Computed values

(0001)-oriented 4H-SiC with a single OH attached to every outermost silicon atom, Zr atom (bonded to 4 N, and to O of the surface) of intact adsorbed Zr(NMe2)4, coverage 1.02 per nm² by r²SCAN ΔSCF on r²SCAN+rVV10 geometries (remark: its lab check passed, but had no case like this; an idealized termination; its calibration, in a metal, may not carry over; at best metastable, as a reacted form is lower; less sure for a transition metal in a compound) → Zr 3d5/2 core-level binding energy (CLBE, from the surface's pre-adsorption vacuum level, aligned to one measured peak) 185.34 eV
α-cristobalite SiO2(101) with 4.9 F per nm², Zr atom (in C6H18N3Zr; bonded to 3 N, and to F and O of the surface) of reacted Zr(NMe2)4 (split into C6H18FN3Zr (with F from the slab, on O and Si) and C2H6N (on Si)), coverage 0.61 per nm² by PBEsol ΔSCF on r²SCAN+rVV10 geometries (remark: its lab check passed, but had no case like this; its calibration, in a metal, may not carry over; other products may be lower; less sure for a transition metal in a compound) → Zr 3d5/2 core-level binding energy (CLBE, from the surface's pre-adsorption vacuum level, aligned to one measured peak) 187.14 eV
bare monoclinic ZrO2(-111), surface Zr atom (bonded to 6 O, and to Cl of the adsorbate; 1.3 Å below the adsorbate-free surface's top heavy atom; one of 2 alike) beside intact adsorbed MoOCl4, coverage 0.75 per nm² by r²SCAN ΔSCF on r²SCAN+rVV10 geometries (remark: its lab check passed, but had no case like this; partly dissociated, with a bond stretched by over 18%; its calibration, in a metal, may not carry over; less sure for a transition metal in a compound) → Zr 3d5/2 core-level binding energy (CLBE, from the surface's pre-adsorption vacuum level, aligned to one measured peak) 186.74 eV